{"formula": "clean (-111)-oriented monoclinic ZrO2 surface", "case": "Si atom (in C3H9Si; bonded to 3 C, and to O of the surface) of reacted SiHMe3 (split into C3H9Si (on O) and H (on Zr)), adsorption density 0.75 nm⁻²", "xc": "r2SCAN+rVV10", "remark": "other products may be lower", "shortest bond length Si-C [Å]": 1.86, "longest bond length Si-C [Å]": 1.87, "bond length Si-O (to the surface) [Å]": 1.66, "height above the adsorbate-free surface's top heavy atom [Å]": 1.7}
{"formula": "bare TiN (100) substrate", "case": "Si atom (in C3H9Si; bonded to 3 C, and to N of the surface) of the adsorbed product of the step SiMe3(NMe2) → SiMe3* + NMe2*, adsorption density 0.86 nm⁻²", "xc": "r2SCAN+rVV10", "remark": "the product may have lower forms", "shortest bond length Si-C [Å]": 1.88, "longest bond length Si-C [Å]": 1.89, "bond length Si-N (to the surface) [Å]": 1.75, "height above the adsorbate-free surface's top heavy atom [Å]": 2.0}
{"formula": "clean, distorted cubic TaN(100) surface", "case": "Si atom (in C3H9Si; bonded to 3 C, and to N of the surface) of reacted SiHMe3 (split into C3H9Si (on N) and H (on Ta)), adsorption density 0.65 nm⁻²", "xc": "r2SCAN+rVV10", "remark": "the thin slab distorts; the surface is metastable, as it has a lower form; other products may be lower", "shortest bond length Si-C [Å]": 1.87, "longest bond length Si-C [Å]": 1.89, "bond length Si-N (to the surface) [Å]": 1.78, "height above the adsorbate-free surface's top heavy atom [Å]": 2.1}
{"formula": "non-crystalline InGaZnO4 carrying 6.9 OH per nm² of surface", "case": "Si atom (in C3H9Si; bonded to 3 C, and to O of the surface) of the adsorbed product of the step O-H* + SiMe3(NMe2) → O-SiMe3* + HNMe2, adsorption density 0.86 nm⁻²", "xc": "r2SCAN+rVV10", "remark": "one small patch, and a learned potential made the glass; the surface is metastable, as it has a lower form; the product may have lower forms", "shortest bond length Si-C [Å]": 1.86, "longest bond length Si-C [Å]": 1.88, "bond length Si-O (to the surface) [Å]": 1.63, "height above the adsorbate-free surface's top heavy atom [Å]": 0.8}